{"compound": "Ti2Nb4Mo8AlAg", "space_group": "C2/m", "system": "+1.6% uniaxial strain along [100]", "method": "MACE-MPA-0 (machine-learned potential)", "V/N [A^3/atom]": 16.6}
{"compound": "C15 ZrCo2", "method": "MACE-MPA-0 (machine-learned potential)", "wavenumber of the lowest-lying optical phonon at the Brillouin zone centre (negative if imaginary) [1/cm]": 104.9}
{"compound": "titanium gallium selenide (Ti6Ga2Se)", "space_group": "Fm-3m, no. 225", "method": "GGA-PBEsol", "remark": "without LO-TO splitting", "highest phonon wavenumber at q = 0 (without LO–TO splitting) [1/cm]": 406}
{"compound": "nickel gallium arsenide (Ni7GaAs2)", "space_group": "I4/mmm, no. 139", "system": "biaxial ε∥ = -1%, (001) plane", "method": "PBEsol+DMFT", "highest long-lived on-site d-electron moment in the paramagnetic (PM) phase [Bohr magnetons]": 0.071, "maximum short-time (τ = 0) d-shell moment [Bohr magnetons]": 0.995, "m*/m_band": 1.366}